Calculated properties

Calculations on YRh₂Si (space group P6₃/mmc) (DFT-r2SCAN optimised crystal structure) with PBEsol + Boltzmann transport with a constant mean free path (remark: not checked against measurements) yield a transverse orbital magnetoresistance Δρ/ρ (averaged over three axes, with field times mean free path at 100 T nm) of 6.3 %, a transverse orbital magnetoresistance Δρ/ρ (averaged over three axes, with field times mean free path at 1000 T nm) of 93 %, a longitudinal orbital magnetoresistance Δρ/ρ (averaged over three axes, with field times mean free path at 100 T nm) of 3.0 % and a longitudinal orbital magnetoresistance Δρ/ρ (averaged over three axes, with field times mean free path at 1000 T nm) of 31 %.
With RPBE, we obtain for Co replacing Al in Ru₂Al₃ (space group I4/mmm) (Wyckoff position 2a of Al) (remark: not checked against measurements; it's magnetic in only some functionals) a formation energy relative to that of Co's most stable site (extreme Ru-rich limit, where a native defect costs no energy) of 0.24 eV, a formation energy relative to that of Co's most stable site (extreme Al-rich limit, where a native defect costs no energy) of 2.85 eV and a formation energy relative to that of Co's most stable site (chemical potentials midway between their two extremes) of 1.11 eV.
Calculations on the reaction O-[C3H9Si]* + MoCl5 → O-MoCl4* + [C3H9Si]Cl at a full inhibitor layer of (dimethylamino)trimethylsilane (bound by SiMe3(NMe2) + H* → SiC3H9* + C2H7N; 2.0 per nm²) on OH- and NH-terminated β-Si₃N₄(0001) (6.0 OH/nm², 6.0 NH/nm²) (1.50 nm² supercell, gas pressure 10 Pa) with transition-state theory on optB88-vdW//r2SCAN+rVV10 (remark: not checked against measurements; from a constrained structure, not a true saddle; the separated products may be too high; the slab has a lower form; with estimated vibrations) yield a log10 of the net rate per site in s⁻¹, ignoring competing reactions (250 °C) of -15.4, a log10 of the net rate per site in s⁻¹, ignoring competing reactions (400 °C) of -12.1 and a log10 of the net rate per site in s⁻¹, ignoring competing reactions (550 °C) of -10.0.
With ωB97X-D3(BJ), we obtain for the homogeneous gas-phase silylation step In(CH₃)₃ + SiH₂Cl₂ → In(SiHCl₂)(CH₃)₂ + CH₄ an activation entropy at 298 K and 1 bar (from separated reactants, singlet path) of -163.4 J/(mol K) and a zero-point contribution to the activation enthalpy (from separated reactants, singlet path) of -1.5 kJ/mol.
Calculations on an O atom (bonded to 2 In and 1 Ga at 1.84 to 2.20 Å) in amorphous InGaZnO4 (defect-free, quenched sample 5) with r2SCAN with semicore states (remark: such values missed their lab check; a learned potential made the glass) yield a quadrupole coupling C_Q of ¹⁷O of 4.25 MHz.
With r2SCAN+rVV10, we obtain for La+Ta co-substituted Hf₀.₅Zr₀.₅O₂ with the tetragonal P42/nmc structure (cation-site fractions: 6.25% La, 6.25% Ta) (zero stress, one Hf₁₄Zr₁₄La₂Ta₂O₆₄ special quasirandom structure (SQS)) an effective coordination number of Ta of 4.9, a mean bond length of Ta of 1.958 Å, an effective coordination number of O of 3.2 and a mean bond length of O of 2.141 Å.
With LDA, we obtain for rutile-type TiO₂ ((001) film, -0.5% biaxial strain, space group P42/mnm, ideal rutile axes with a ≤ b) (remark: the same calculation in r2SCAN+rVV10 missed its lab check; r2SCAN+rVV10 missed a lab check of how strain shifts anatase's soft mode; undoped rutile TiO2 comes out much too soft) a soft-mode frequency along a of 138 cm-1, a soft-mode frequency along b of 138 cm-1, a soft-mode frequency along c of 133 cm-1, a soft-mode share of the ionic permittivity along a of 0.97, a soft-mode share of the ionic permittivity along b of 0.97 and a soft-mode share of the ionic permittivity along c of 1.
With r2SCAN+rVV10, we obtain for butylamine adsorbed on a-HfO₂ with a surface OH coverage of 6.7 per nm² (surface cell area 1.19 nm²) (remark: one patch of a glass that a learned potential made) a shortest distance from the molecule's N to the surface's Hf of 2.44 Å and a net Bader charge of the adsorbed molecule of 0.06 e.
Calculations on ZnF* + H* → Zn* + HF* on the Ru(0001) surface with r2SCAN+rVV10//rev-vdW-DF2 (remark: this method puts whole depositions too far uphill) yield a reaction energy (each species adsorbed separately) of 1.06 eV.
Calculations on a free pair of neutral selenium and indium atoms (lowest-energy state found, zero impact parameter, as a function of c.m. collision energy) with scalar-relativistic r2SCAN (remark: not checked against measurements) yield a distance of closest approach (at 1000 eV) of 0.659 Å and a distance of closest approach (at 3000 eV) of 0.4679 Å.
Calculations on the reaction Hf(N(CH3)2)(NH2)* → Hf(N(CH3)2)(NH)* + H* on Hf/N-terminated HfN(100) with optB88-vdW//rev-vdW-DF2 (remark: this method puts whole depositions too far uphill; the program warned about an electronic state) yield a reaction energy (each species adsorbed separately) of -0.40 eV.
With r2SCAN-D4//ωB97X-D3(BJ), we obtain for the gas-phase dissociative ionization e⁻ + TaCl4(OMe) → TaCl3(OMe) + Cl⁺ + 2 e⁻ (remark: not checked against measurements) a thermochemical threshold energy at 0 K of 17.06 eV.
With r2SCAN, we obtain for substitutional Pt in Al (aluminum) (space group Fm3̄m) a relaxation volume (216-site supercell) of -5.0 Å³ and a distance from the defect atom to the nearest Al atom of 2.79 Å.
Calculations on a surface Si atom (bonded to 3 Co and 2 Si, and to Cl of the adsorbate; level with the adsorbate-free surface's top heavy atom) beside reacted GeCl4 (split into Cl3Ge (on Co and Si) and Cl (on Co and Si)) on clean CoSi₂(111) surface with Si–Co–Si trilayer termination (adsorption density 0.91 nm⁻²) with r2SCAN+rVV10 (remark: other products may be lower) yield a shortest bond length Si-Co of 2.25 Å, a longest bond length Si-Co of 2.30 Å, a shortest bond length Si-Si of 2.53 Å, a longest bond length Si-Si of 2.58 Å and a bond length Si-Cl (to the adsorbate) of 2.22 Å.
Calculations on a C vacancy near the interface of SiO2 on 4H-SiC(11-20) (at a depth of 3.8 Å in the 4H-SiC from interface 1, site bound to 4 Si) with HSE06 (remark: one site in one model; a metastable level; this method missed its lab check) yield a vertical level above valence band of 4H-SiC (charge 0 to -1) of 3.35 eV, a relaxation energy after the vertical transition (charge 0 to -1) of 0.52 eV, a vertical level above valence band of 4H-SiC (charge -1 to 0) of 2.15 eV, a relaxation energy after the vertical transition (charge -1 to 0) of 0.68 eV and a mass-weighted displacement ΔQ between the charge states (0/-1) of 2.4 amu^½ Å.
With HSE06 on r2SCAN geometries, we obtain for a Ga atom (bonded to 4 O; 3.69 Å from the defect) (the higher in coupling of 2 such) at an O vacancy holding two H (charge +2; as one H on metal and a hydroxyl; the missing O was bonded to 4 Ga; nearest metals Ga at 1.8 Å, Ga at 2.1 Å, Ga at 2.2 Å, Ga at 2.4 Å and Ga at 3.3 Å) in amorphous Ga2O3 (remark: such values missed their lab check; a learned potential made the glass) a quadrupole coupling C_Q of ⁷¹Ga of -13.2 MHz.
Calculations on CH₃NHCH* → CH₃NHC* + H* on Rh(111) with RPBE//rev-vdW-DF2 yield an activation barrier from the adsorbed reactant of 0.49 eV.
With r2SCAN, we obtain for (010) face of MnP-type NiSi with an isolated Ni adatom in each surface cell (surface unit cell of area 114 Å²) (remark: not checked against measurements) a fraction of reflected electrons that keep their in-plane wavevector of 0.65 and a fraction of electrons reflected into another band of 0.39.
With r2SCAN-D4/SMD//B3LYP-D4, we obtain for the nucleophilic cleavage by F⁻ of the Si–N bond in the SiF₃-NHSiH₃ cluster model of Si3N4 in aqueous media (explicit solvation by 3 further H2O, 1 mol dm⁻³ etchant, by an associative mechanism) (remark: this method missed its lab check; ωB97M-V's Si-N barriers are far below those from measured etch rates) a Gibbs energy barrier at 25 °C (largest rise from the reactants or any minimum reached first) of 34.0 kJ/mol and a log10 of the Eyring rate per bond in s⁻¹ (25 °C, 1 mol/L of etchant) of 6.8.
Calculations on an interstitial Al atom in 2H-molybdenum diselenide with r2SCAN+rVV10 yield a distance from the Al atom to its nearest neighbour, Se (charge +1) of 2.56 Å.
Calculations on gadolinium- and silicon-doped Pca2_1 ZrO₂ with the two dopants on 12.5% and 6.25% of the cation sites respectively and 3.12% of the O sites vacant for charge compensation (zero stress, one Zr₂₆Gd₄Si₂O₆₂ special quasirandom structure (SQS)) with r2SCAN+rVV10 (remark: the polar phase is strongly distorted) yield a volume per cation site of 34.43 Å³ and a mean polar displacement of the anions from their fluorite sites of 0.228 Å.
With TASK on r2SCAN geometries, we obtain for 3C-SiC (F-43m) with Sb on 1.56% of the C sites (7.6×10²⁰ cm⁻³) (periodic array of neutral dopants, at the undoped r2SCAN lattice, no spin-orbit coupling) (remark: not checked against measurements; the valence band edge is ill-defined) a shift on doping of the lowest level into which the valence band edge splits of -0.194 eV, a spectral weight of the lowest level into which the valence band edge splits of 58 %, a shift on doping of the second-lowest level into which the valence band edge splits of 0.369 eV and a spectral weight of the second-lowest level into which the valence band edge splits of 39 %.
With PBEsol on HSE06 geometries, we obtain for Ir replacing Si in α-quartz silica (space group P3₂21) (charge -3, spin 1, about C1 symmetry, nucleus: O with 1 Si at 1.56 Å and 1 Ir at 2.00 Å, 2.0 Å from the atom with the most spin) (remark: the ground state is unsure) an isotropic ¹⁷O hyperfine coupling a of 1.12 MHz, an axial ¹⁷O hyperfine coupling b (A∥ = a + 2b) of -5.37 MHz, a quadrupole coupling eQVzz/h of ¹⁷O of -5.04 MHz and a net spin on the atom (in its Voronoi cell) of 0.087 electrons.
Calculations on a free pair of neutral lanthanum and hafnium atoms (classical trajectories on the repulsive branch of the lowest potential curve found, Hf impinging on stationary La, laboratory impact energy) with scalar-relativistic r2SCAN (remark: not checked against measurements) yield a nuclear stopping cross section (at 228 eV) of 630 eV Å², a nuclear stopping cross section (at 685 eV) of 1240 eV Å², a nuclear stopping cross section (at 2285 eV) of 2380 eV Å² and a nuclear stopping cross section (at 6855 eV) of 4040 eV Å².
Calculations on the initial uptake of tricarbonyl(trimethylenemethane)ruthenium after the inhibitor acetylacetone (enol) (100 Pa; a full layer wherever it stays) on natively oxidized Cu (modeled by Cu₂O(100), 5.6 μ-OH/nm²) vs amorphous SiO₂ (4.1 OH/nm²) (precursor pressure at the surface 10 Pa) with transition-state theory on optB88-vdW//r2SCAN+rVV10 (no better than guessing on published processes) (remark: r2SCAN+rVV10 missed its lab check on sticking probabilities; first steps on ideal surfaces, not a film's selectivity; one patch of a glass that a learned potential made; the reference surface relaxed to a lower form; the slab has a lower form; this approach missed its lab check on selectivity; uptake on oxidised Cu is rough) yield a log10 of the uptake rate on oxidised Cu over that on SiO2 (150 °C) of -20.5.
Calculations on an interstitial H atom in GeAsSe (space group Pnna) with r2SCAN+rVV10 with HSE06 band edges (remark: a lower state may be missing; such peaks were too low in GaN) yield an emission peak if radiative (hole capture at charge -1) of 0.97 eV.
With ωB97M(2)//PBE0-D3(BJ), we obtain for the gas-phase reaction Ag(dmp) → Ag + dmp (dmp: 3-dimethylaminopropyl) (remark: not checked against measurements) a bond dissociation enthalpy at 298 K of 181.6 kJ/mol.
With a mean-field microkinetic model on RPBE//rev-vdW-DF2 (worse than guessing on published processes), we obtain for thermal ALD of Mo on Mo(110) from Mo(PF3)6, then (CH3)2NNH2 (doses: 10 Pa for 2 s then 100 Pa for 10 s, with 5 s purges) (remark: this model missed its lab check; saturation is unsure, as dense layers rebuild the surface; no growth of Mo, with solid Mo2C favoured; that may be false, as this functional puts deposition too far uphill) a net Mo growth per cycle (200 °C) of 0.00 atoms/nm², a net Mo growth per cycle (300 °C) of 0.00 atoms/nm² and a net Mo growth per cycle (400 °C) of 0.00 atoms/nm².
Calculations on the aqueous conversion of [CoCl5(OH)]³⁻ (octahedral, singlet) to [CoCl5(OH)]³⁻ (octahedral, quintet) with PBE0-D3(BJ)/SMD//B3LYP-D4 with no outer waters (remark: not checked against measurements; a closed shell was kept, though an open one is lower) yield a standard Gibbs energy change at 25 °C of -49.1 kJ/mol.
With r2SCAN, we obtain for an interstitial N atom in Pd (palladium) (space group Fm3̄m) (p(NH₃) = p(H₂) = 1 bar, assuming no compound formation) (remark: this method missed its lab check on heats of solution; run without spin, though r2SCAN would give the crystal moments) a log10 of the solubility in N atoms per host atom (100 °C) of -24.8, a log10 of the solubility in N atoms per host atom (400 °C) of -13.0 and a log10 of the solubility in N atoms per host atom (800 °C) of -7.3.
With transition-state theory on optB88-vdW//r2SCAN+rVV10 (no better than guessing on published processes), we obtain for the initial uptake of HfCl4 after the inhibitor (dimethylamino)trimethylsilane (100 Pa; a full layer wherever it stays) on bare Cu(111) versus bare amorphous HfO2 (precursor pressure at the surface 10 Pa) (remark: r2SCAN+rVV10 missed its lab check on sticking probabilities; first steps on ideal surfaces, not a film's selectivity; one patch of a glass that a learned potential made; the limits are for a further step that takes 1 s or no time; this approach missed its lab check on selectivity; uptake on bare HfO2 may be too high) a lower limit of log10 of the uptake rate on Cu(111) over that on bare HfO2 (150 °C) of -8.1, a lower limit of log10 of the uptake rate on Cu(111) over that on bare HfO2 (250 °C) of -9.6, a lower limit of log10 of the uptake rate on Cu(111) over that on bare HfO2 (350 °C) of -10.6, a upper limit of log10 of the uptake rate on Cu(111) over that on bare HfO2 (150 °C) of 0.0, a upper limit of log10 of the uptake rate on Cu(111) over that on bare HfO2 (250 °C) of 0.0 and a upper limit of log10 of the uptake rate on Cu(111) over that on bare HfO2 (350 °C) of 0.0.
With rev-vdW-DF2, we obtain for AlH on the mixed aluminum/nickel-terminated NiAl (110) surface a shortest bond from adsorbate Al to surface Ni of 2.37 Å, a shortest bond from adsorbate Al to surface Al of 2.79 Å and a Al-H bond length within the adsorbate of 1.59 Å.